First-principles data

Magnéli phase Ti5O9, titanium-site magnesium (site 1 of 6), on 1 of 10 sublattice sites | r2SCAN+rVV10 (remark: doubtful: it includes the strain energy of another functional's geometry) | substitution energy 0.1 eV